| compound | symmetry | case | functional | result |
|---|---|---|---|---|
| TeSnO₄ | P2₁3, No. 198 | - | r2SCAN+rVV10 | formation energy -1.02 eV/atom |
| Cd3PBrI2 | Pm | - | PBEsol | volume 34.3 Å³/atom |
| Cd₃MgS₂Te₂ | Cm, No. 8 | - | PBEsol | electron effective mass 0.11 m_e |
| Na3Li3TePo2 | Imm2 | +2.25% uniaxial strain along [001] | HSE06 | computed smallest direct gap 2.458 eV |